Calculated properties

Formula & Symmetry & Functional & Result \\
\hline
cesium molybdenum chloride Cs$_{2}$MoCl$_{4}$ & P4/mmm, #123 & HSE06 & mean atomic volume 39.9 Å3/atom \\
barium cadmium sulfide BaCdS$_{2}$ & P3m1, #156 & r2SCAN & theoretical density 4.37 g cm⁻³; energy relative to competing phases 163 meV per atom; cohesive energy 3.73 eV atom⁻¹ \\
RbIn$_{2}$Cl$_{2}$F$_{5}$ & I4/mmm, #139 & r2SCAN+rVV10 & shear elastic modulus 16 GPa; Young's modulus 39 GPa \\
strontium calcium tin sulfide SrCa$_{2}$SnS$_{4}$ & R$\bar{3}$m, #166 & r2SCAN & total magnetic moment per atom 0.00 μB per atom \\
hafnium gallium germanide Hf$_{3}$Ga$_{9}$Ge$_{2}$ & P4/mmm, #123 & PBE & bulk modulus K 86 GPa \\
Mn6As2Se3 & R3m & r2SCAN+rVV10 & enthalpy of formation -0.64 eV atom⁻¹ \\
HoRhIn intermetallic & P$\bar{6}$2m, #189 & r2SCAN & enthalpy of formation -0.85 eV atom⁻¹ \\
AuAsTe & Pca21 & r2SCAN+D4 & calculated direct gap E$_{g}$^dir 0.56 eV \\